When hexagonal tungsten disilicide (-0.5% axial strain in the [1-100] direction) is calculated with r²SCAN+rVV10+SOC, the strain energy is 0.442 meV atom⁻¹ and the uniaxial stress (tension positive) is -2.147 GPa.